{"compound": "pyrite-type CdS2", "method": "r2SCAN", "mean net atomic charge of Cd from Bader analysis [e]": 1.01, "mean net atomic charge of S from Bader analysis [e]": -0.50}
{"compound": "YNi2Al2", "space_group": "I4/mmm", "method": "r2SCAN", "mean net atomic charge of Y from Bader analysis [e]": 1.72, "mean net atomic charge of Ni from Bader analysis [e]": -2.28, "mean net atomic charge of Al from Bader analysis [e]": 1.42}
{"compound": "NpKCs2Cl6", "space_group": "R-3m", "method": "r²SCAN+U", "mean net atomic charge of Cs from Bader analysis [e]": 0.91, "mean net atomic charge of K from Bader analysis [e]": 0.85, "mean net atomic charge of Np from Bader analysis [e]": 2.09, "mean net atomic charge of Cl from Bader analysis [e]": -0.79}
{"compound": "ZnLaTlSe3", "space_group": "Cmcm", "method": "r²SCAN+rVV10", "mean net atomic charge of Tl from Bader analysis [e]": 0.61, "mean net atomic charge of La from Bader analysis [e]": 1.83, "mean net atomic charge of Zn from Bader analysis [e]": 0.70, "mean net atomic charge of Se from Bader analysis [e]": -1.05}
{"compound": "KCeS2", "space_group": "R-3m", "method": "r²SCAN+rVV10", "mean net atomic charge of K from Bader analysis [e]": 0.81, "mean net atomic charge of Ce from Bader analysis [e]": 1.88, "mean net atomic charge of S from Bader analysis [e]": -1.34}
{"compound": "MgTiAgAu", "space_group": "F-43m", "method": "r2SCAN", "mean net atomic charge of Mg from Bader analysis [e]": 1.59, "mean net atomic charge of Ti from Bader analysis [e]": 1.42, "mean net atomic charge of Ag from Bader analysis [e]": -1.05, "mean net atomic charge of Au from Bader analysis [e]": -1.96}
{"compound": "CuZnIn2", "space_group": "Amm2", "method": "r2SCAN", "mean net atomic charge of Cu from Bader analysis [e]": -0.36, "mean net atomic charge of Zn from Bader analysis [e]": -0.17, "mean net atomic charge of In from Bader analysis [e]": 0.26}
{"compound": "Ta3ZrC4", "space_group": "Pm-3m", "method": "r2SCAN", "mean net atomic charge of Zr from Bader analysis [e]": 1.98, "mean net atomic charge of Ta from Bader analysis [e]": 2.00, "mean net atomic charge of C from Bader analysis [e]": -2.00}
{"compound": "ZnRu6P4", "space_group": "P-6m2", "method": "r2SCAN", "mean net atomic charge of Ru from Bader analysis [e]": 0.06, "mean net atomic charge of Zn from Bader analysis [e]": 0.68, "mean net atomic charge of P from Bader analysis [e]": -0.26}
{"compound": "W2Y3N6", "space_group": "I4/mmm", "method": "r2SCAN", "mean net atomic charge of Y from Bader analysis [e]": 2.02, "mean net atomic charge of W from Bader analysis [e]": 2.09, "mean net atomic charge of N from Bader analysis [e]": -1.71}
{"compound": "ordered Mg0.625Zn0.375", "space_group": "I4/mmm", "method": "r2SCAN", "mean net atomic charge of Mg from Bader analysis [e]": 1.27, "mean net atomic charge of Zn from Bader analysis [e]": -2.11}
{"compound": "Ga5CoHf", "space_group": "P4/mmm", "method": "r2SCAN", "mean net atomic charge of Hf from Bader analysis [e]": 1.39, "mean net atomic charge of Co from Bader analysis [e]": -0.55, "mean net atomic charge of Ga from Bader analysis [e]": -0.17}
{"compound": "NbBa4As4", "space_group": "P4_2/nmc", "method": "r²SCAN+rVV10", "mean net atomic charge of Ba from Bader analysis [e]": 1.27, "mean net atomic charge of Nb from Bader analysis [e]": 1.17, "mean net atomic charge of As from Bader analysis [e]": -1.57}
{"compound": "MoEuF6", "space_group": "R-3", "method": "r²SCAN+U", "mean net atomic charge of Eu from Bader analysis [e]": 2.22, "mean net atomic charge of Mo from Bader analysis [e]": 2.32, "mean net atomic charge of F from Bader analysis [e]": -0.76}
{"compound": "AuPtZr", "space_group": "Cmcm", "method": "r2SCAN", "mean net atomic charge of Zr from Bader analysis [e]": 1.88, "mean net atomic charge of Pt from Bader analysis [e]": -1.14, "mean net atomic charge of Au from Bader analysis [e]": -0.75}
{"compound": "ZrGeTe3Se", "space_group": "Cmc2_1", "method": "r²SCAN+rVV10", "mean net atomic charge of Zr from Bader analysis [e]": 1.75, "mean net atomic charge of Ge from Bader analysis [e]": 0.22, "mean net atomic charge of Te from Bader analysis [e]": -0.44, "mean net atomic charge of Se from Bader analysis [e]": -0.65}
{"compound": "Ga3RhY", "space_group": "Pm-3m", "method": "r2SCAN", "mean net atomic charge of Y from Bader analysis [e]": 1.60, "mean net atomic charge of Rh from Bader analysis [e]": -1.07, "mean net atomic charge of Ga from Bader analysis [e]": -0.18}
{"compound": "RuCo2Zr6", "space_group": "Immm", "method": "r2SCAN", "mean net atomic charge of Zr from Bader analysis [e]": 1.01, "mean net atomic charge of Co from Bader analysis [e]": -1.80, "mean net atomic charge of Ru from Bader analysis [e]": -2.46}
{"compound": "CaKRbCl4", "space_group": "I4mm", "method": "r²SCAN+rVV10", "mean net atomic charge of Rb from Bader analysis [e]": 0.88, "mean net atomic charge of K from Bader analysis [e]": 0.89, "mean net atomic charge of Ca from Bader analysis [e]": 1.57, "mean net atomic charge of Cl from Bader analysis [e]": -0.84}
{"compound": "Zn23Ho6", "space_group": "Fm-3m", "method": "r2SCAN", "mean net atomic charge of Ho from Bader analysis [e]": 1.36, "mean net atomic charge of Zn from Bader analysis [e]": -0.35}
{"compound": "SrDy2O4", "space_group": "Pnma", "method": "r2SCAN", "mean net atomic charge of Sr from Bader analysis [e]": 1.57, "mean net atomic charge of Dy from Bader analysis [e]": 2.13, "mean net atomic charge of O from Bader analysis [e]": -1.46}
{"compound": "MnKGeF5", "space_group": "C2/c", "method": "r²SCAN+U", "mean net atomic charge of K from Bader analysis [e]": 0.90, "mean net atomic charge of Mn from Bader analysis [e]": 1.65, "mean net atomic charge of Ge from Bader analysis [e]": 1.53, "mean net atomic charge of F from Bader analysis [e]": -0.82}
{"compound": "NpAgBr5", "space_group": "C2/c", "method": "r²SCAN+U", "mean net atomic charge of Ag from Bader analysis [e]": 0.54, "mean net atomic charge of Np from Bader analysis [e]": 2.17, "mean net atomic charge of Br from Bader analysis [e]": -0.54}
{"compound": "SrZnPdF6", "space_group": "P312", "method": "r2SCAN", "mean net atomic charge of Sr from Bader analysis [e]": 1.75, "mean net atomic charge of Zn from Bader analysis [e]": 1.51, "mean net atomic charge of Pd from Bader analysis [e]": 1.30, "mean net atomic charge of F from Bader analysis [e]": -0.76}
{"compound": "Sc6Se2S3", "space_group": "C2/m", "method": "r2SCAN", "mean net atomic charge of Sc from Bader analysis [e]": 1.43, "mean net atomic charge of Se from Bader analysis [e]": -1.60, "mean net atomic charge of S from Bader analysis [e]": -1.79}
{"compound": "NiHf6P2", "space_group": "P-62m", "method": "r2SCAN", "mean net atomic charge of Hf from Bader analysis [e]": 1.00, "mean net atomic charge of Ni from Bader analysis [e]": -2.01, "mean net atomic charge of P from Bader analysis [e]": -1.99}
{"compound": "Hf4AlGeC2", "space_group": "P-6m2", "method": "r2SCAN", "mean net atomic charge of Hf from Bader analysis [e]": 1.64, "mean net atomic charge of Al from Bader analysis [e]": -0.91, "mean net atomic charge of Ge from Bader analysis [e]": -1.15, "mean net atomic charge of C from Bader analysis [e]": -2.24}
{"compound": "Ti4NiZn5", "space_group": "P4/mmm", "method": "r2SCAN", "mean net atomic charge of Ti from Bader analysis [e]": 1.02, "mean net atomic charge of Ni from Bader analysis [e]": -0.29, "mean net atomic charge of Zn from Bader analysis [e]": -0.76}
{"compound": "Hf4Fe3Ni", "space_group": "Pmmm", "method": "r2SCAN", "mean net atomic charge of Hf from Bader analysis [e]": 1.31, "mean net atomic charge of Fe from Bader analysis [e]": -1.29, "mean net atomic charge of Ni from Bader analysis [e]": -1.35}
{"compound": "La3Ge6N11", "space_group": "P4bm", "method": "r2SCAN", "mean net atomic charge of La from Bader analysis [e]": 2.03, "mean net atomic charge of Ge from Bader analysis [e]": 2.09, "mean net atomic charge of N from Bader analysis [e]": -1.69}
{"compound": "GaIrRuGe", "space_group": "F-43m", "method": "r2SCAN", "mean net atomic charge of Ru from Bader analysis [e]": -0.34, "mean net atomic charge of Ir from Bader analysis [e]": -0.94, "mean net atomic charge of Ga from Bader analysis [e]": 0.74, "mean net atomic charge of Ge from Bader analysis [e]": 0.54}
{"compound": "AgAu15In4", "space_group": "P4/mmm", "method": "r2SCAN", "mean net atomic charge of Ag from Bader analysis [e]": 0.28, "mean net atomic charge of Au from Bader analysis [e]": -0.26, "mean net atomic charge of In from Bader analysis [e]": 0.92}